Simulation summary

Q: What does GGA-PBEsol give for VNaF3 in Imma?
A: The shear modulus (Hill average) is 20.71 GPa, the Young's modulus (Hill average) is 57.12 GPa, the largest spin moment on one atom is 2.566 μB, the Poisson's ratio (Hill average) is 0.379, the longitudinal speed of sound in a polycrystal is 5.507 km/s and the transverse speed of sound in a polycrystal is 2.429 km/s.

Q: What does SevenNet-l3i5 (machine-learned potential) give for RuLaSi2 in Cmcm?
A: The shear modulus (Hill average) is 38.74 GPa, the Young's modulus (Hill average) is 103.1 GPa, the Poisson's ratio (Hill average) is 0.330, the longitudinal speed of sound in a polycrystal is 4.942 km/s, the transverse speed of sound in a polycrystal is 2.488 km/s and the elastic Debye temperature is 307.8 K.

Task: estimate the GGA-PBEsol result for BaSeI in Immm.
Answer: shear modulus (Hill average) 6.85 GPa, Young's modulus (Hill average) 18.43 GPa, Poisson's ratio (Hill average) 0.345, longitudinal speed of sound in a polycrystal 2.459 km/s and transverse speed of sound in a polycrystal 1.195 km/s

Task: estimate the PET-OMAD-S (machine-learned potential) result for Cd3Hg2S5 in Imm2.
Answer: shear modulus (Hill average) 15.76 GPa, Young's modulus (Hill average) 43.45 GPa, Poisson's ratio (Hill average) 0.379, longitudinal speed of sound in a polycrystal 3.675 km/s, transverse speed of sound in a polycrystal 1.623 km/s and elastic Debye temperature 186.7 K

Q: What does PET-OMat-S (machine-learned potential) give for Ni3Au3Sn2 in Pm?
A: The shear modulus (Hill average) is 23.16 GPa, the Young's modulus (Hill average) is 65.39 GPa, the Poisson's ratio (Hill average) is 0.411, the longitudinal speed of sound in a polycrystal is 3.455 km/s, the transverse speed of sound in a polycrystal is 1.341 km/s and the elastic Debye temperature is 178.9 K.

Task: estimate the SevenNet-l3i5 (machine-learned potential) result for Cd4NiIrBa2 in Amm2.
Answer: shear modulus (Hill average) 14.74 GPa, Young's modulus (Hill average) 38.65 GPa, Poisson's ratio (Hill average) 0.311, longitudinal speed of sound in a polycrystal 2.651 km/s, transverse speed of sound in a polycrystal 1.388 km/s and elastic Debye temperature 155.1 K

Q: What does SevenNet-0 (machine-learned potential) give for GaW2C in R-3m (lattice fixed to that of Nb2GaC)?
A: The shear modulus (Hill average) is 23.92 GPa, the Young's modulus (Hill average) is 61.43 GPa, the elastic constant C11 is 186.8 GPa, the elastic constant C12 is 71.07 GPa, the elastic constant C13 is 25.82 GPa and the elastic constant C33 is 23.55 GPa.

Q: What does PET-OMat-S (machine-learned potential) give for HgCd2Mg3Se6 in P3m1?
A: The shear modulus (Hill average) is 15.32 GPa, the Young's modulus (Hill average) is 41.18 GPa, the elastic constant C11 is 65.61 GPa, the elastic constant C12 is 36.43 GPa, the elastic constant C13 is 30.62 GPa and the elastic constant C33 is 70.18 GPa.

Q: What does LDA give for PdNaCsSi2 in P-6m2?
A: The shear modulus (Hill average) is 9.31 GPa, the Young's modulus (Hill average) is 24.92 GPa and the Poisson's ratio (Hill average) is 0.339.

Task: estimate the PET-OMat-S (machine-learned potential) result for Zn3Mg3Ni4Sr2 in P6/mmm.
Answer: shear modulus (Hill average) 31.24 GPa, Young's modulus (Hill average) 79.79 GPa, energy relative to the Cmmm order 6.800 meV/atom, Poisson's ratio (Hill average) 0.277, longitudinal speed of sound in a polycrystal 4.509 km/s and transverse speed of sound in a polycrystal 2.504 km/s

Q: What does MACE-MPA-0 (machine-learned potential) give for CoCa4Se5 in R-3m?
A: The shear modulus (Hill average) is 32.35 GPa, the Young's modulus (Hill average) is 78.96 GPa, the elastic constant C11 is 86.43 GPa, the elastic constant C12 is 27.05 GPa, the elastic constant C13 is 28.36 GPa and the elastic constant C33 is 83.12 GPa.

Q: What does WC give for half-Heusler CoVGe?
A: The shear modulus (Hill average) is 97.66 GPa, the Young's modulus (Hill average) is 251.7 GPa, the energy relative to the P4/nmm structure is -347.1 meV/atom, the Poisson's ratio (Hill average) is 0.288 and the longitudinal speed of sound in a polycrystal is 6.661 km/s.

Task: estimate the EAM (force field) result for Cu4Ag2Ni in R3m.
Answer: shear modulus (Hill average) 29.63 GPa, Young's modulus (Hill average) 81.96 GPa, elastic constant C11 153.4 GPa, elastic constant C12 89.27 GPa, elastic constant C13 89.63 GPa and elastic constant C33 224.3 GPa

Q: What does r²SCAN give for In2Se3S2 in Cm?
A: The shear modulus (Hill average) is 17.75 GPa, the Young's modulus (Hill average) is 42.56 GPa, the Poisson's ratio (Hill average) is 0.199, the longitudinal speed of sound in a polycrystal is 3.153 km/s and the transverse speed of sound in a polycrystal is 1.933 km/s.

Task: estimate the MACE-MPA-0 (machine-learned potential) result for Cd2Ga2O5 in R3m.
Answer: shear modulus (Hill average) 22.91 GPa, Young's modulus (Hill average) 64.84 GPa, elastic constant C11 149.2 GPa, elastic constant C12 123.0 GPa, elastic constant C13 92.63 GPa and elastic constant C33 246.1 GPa

Q: What does SevenNet-l3i5 (machine-learned potential) give for Cd2Cu2Ba2Te5 in P1 (P1 atomic arrangement with 59% mixed pairs)?
A: The shear modulus (Hill average) is 10.76 GPa, the Young's modulus (Hill average) is 28.81 GPa, the highest zone-centre vibration of the computed cell is 153.8 cm⁻¹, the energy relative to the C2/m order is 14.88 meV/atom, the Poisson's ratio (Hill average) is 0.339 and the longitudinal speed of sound in a polycrystal is 2.745 km/s.

Task: estimate the PET-MAD-S 1.6 (machine-learned potential) result for In3AlP3As in Pmm2 (on the lattice of Ga3AlP3As).
Answer: shear modulus (Hill average) 25.02 GPa, Young's modulus (Hill average) 70.96 GPa, Poisson's ratio (Hill average) 0.418, longitudinal speed of sound in a polycrystal 5.759 km/s, transverse speed of sound in a polycrystal 2.162 km/s and elastic Debye temperature 265.1 K

Q: What does MACE-MPA-0 (machine-learned potential) give for AlIn4As3Sb2 in Imm2?
A: The shear modulus (Hill average) is 20.13 GPa, the Young's modulus (Hill average) is 53.10 GPa, the Poisson's ratio (Hill average) is 0.319, the Vickers hardness (empirical estimate) is 3.039 GPa, the longitudinal speed of sound in a polycrystal is 3.837 km/s and the transverse speed of sound in a polycrystal is 1.977 km/s.

Q: What does PET-OMAD-S (machine-learned potential) give for CaCu2In2S5 in P1?
A: The shear modulus (Hill average) is 14.09 GPa, the Young's modulus (Hill average) is 39.23 GPa, the Poisson's ratio (Hill average) is 0.392, the longitudinal speed of sound in a polycrystal is 4.379 km/s, the transverse speed of sound in a polycrystal is 1.844 km/s and the elastic Debye temperature is 220.5 K.

Q: What does PET-OMAD-S (machine-learned potential) give for In6Al2P2Sb5As in Cm?
A: The shear modulus (Hill average) is 22.65 GPa, the Young's modulus (Hill average) is 58.94 GPa, the Poisson's ratio (Hill average) is 0.301, the Vickers hardness (empirical estimate) is 3.420 GPa, the longitudinal speed of sound in a polycrystal is 3.920 km/s and the transverse speed of sound in a polycrystal is 2.091 km/s.

Q: What does PET-OMat-S (machine-learned potential) give for Zr4C3P in R-3m?
A: The shear modulus (Hill average) is 130.3 GPa, the Young's modulus (Hill average) is 317.2 GPa, the elastic constant C11 is 351.0 GPa, the elastic constant C12 is 94.78 GPa, the elastic constant C13 is 114.1 GPa and the elastic constant C33 is 336.9 GPa.

Task: estimate the MACE-MPA-0 (machine-learned potential) result for V4Si2CN in P-3m1.
Answer: shear modulus (Hill average) 86.10 GPa, Young's modulus (Hill average) 217.2 GPa, elastic constant C11 261.4 GPa, elastic constant C12 102.5 GPa, elastic constant C13 111.5 GPa and elastic constant C33 201.0 GPa

Q: What does rVV10 give for FeMoS4Cl in P4/nmm?
A: The shear modulus (Hill average) is 8.14 GPa, the Young's modulus (Hill average) is 22.06 GPa, the largest spin moment on one atom is 2.847 μB and the Poisson's ratio (Hill average) is 0.355.

Task: estimate the PET-OMAD-S (machine-learned potential) result for Zr4AuHgC2 in P-6m2.
Answer: shear modulus (Hill average) 54.96 GPa, Young's modulus (Hill average) 143.9 GPa, elastic constant C11 209.6 GPa, elastic constant C12 78.12 GPa, elastic constant C13 84.37 GPa and elastic constant C33 215.7 GPa

Task: estimate the MACE-MPA-0 (machine-learned potential) result for Al2Rh2Si in P-3m1.
Answer: shear modulus (Hill average) 73.32 GPa, Young's modulus (Hill average) 193.2 GPa, elastic constant C11 262.7 GPa, elastic constant C12 149.2 GPa, elastic constant C13 121.3 GPa and elastic constant C33 279.6 GPa

Task: estimate the LDA result for Sc2Se2Te in Immm.
Answer: shear modulus (Hill average) 32.15 GPa, Young's modulus (Hill average) 79.09 GPa, Poisson's ratio (Hill average) 0.230, longitudinal speed of sound in a polycrystal 4.292 km/s and transverse speed of sound in a polycrystal 2.542 km/s

Q: What does PET-OMat-S (machine-learned potential) give for HfAgScSe4 in Imma?
A: The shear modulus (Hill average) is 19.43 GPa, the Young's modulus (Hill average) is 52.62 GPa, the Poisson's ratio (Hill average) is 0.354, the longitudinal speed of sound in a polycrystal is 3.779 km/s, the transverse speed of sound in a polycrystal is 1.795 km/s and the elastic Debye temperature is 204.4 K.

Q: What does SevenNet-0 (machine-learned potential) give for NbHfO4 in I-4m2?
A: The shear modulus (Hill average) is 26.83 GPa, the Young's modulus (Hill average) is 76.10 GPa, the elastic constant C11 is 268.1 GPa, the elastic constant C12 is 179.6 GPa, the elastic constant C13 is 115.9 GPa and the elastic constant C33 is 150.4 GPa.

Q: What does PET-OMAD-S (machine-learned potential) give for Ga6Al2P2Sb5As in Cm?
A: The shear modulus (Hill average) is 30.44 GPa, the Young's modulus (Hill average) is 77.44 GPa, the Poisson's ratio (Hill average) is 0.272, the Vickers hardness (empirical estimate) is 4.597 GPa, the longitudinal speed of sound in a polycrystal is 4.433 km/s and the transverse speed of sound in a polycrystal is 2.481 km/s.

Task: estimate the SevenNet-0 (machine-learned potential) result for Ni4Co5Pt in P3m1.
Answer: shear modulus (Hill average) 74.06 GPa, Young's modulus (Hill average) 198.3 GPa, elastic constant C11 324.2 GPa, elastic constant C12 196.7 GPa, elastic constant C13 109.8 GPa and elastic constant C33 364.6 GPa

Task: estimate the PET-OMAD-S (machine-learned potential) result for Bi2AlSr in P4/mmm.
Answer: shear modulus (Hill average) 19.57 GPa, Young's modulus (Hill average) 51.12 GPa, elastic constant C11 66.60 GPa, elastic constant C12 36.93 GPa, elastic constant C13 33.52 GPa and elastic constant C33 56.96 GPa

Q: What does PET-OMat-S (machine-learned potential) give for Zn2BaSi in R3m?
A: The shear modulus (Hill average) is 22.24 GPa, the Young's modulus (Hill average) is 56.40 GPa, the elastic constant C11 is 73.07 GPa, the elastic constant C12 is 26.08 GPa, the elastic constant C13 is 27.88 GPa and the elastic constant C33 is 57.15 GPa.